Simulation summary

beta-magnesium pyrovanadate, under uniaxial strain of +1% in the [010] direction | HSE06 | maximum first-shell bond length around vanadium 1.800 Å | avg. transverse strain εT -0.291 %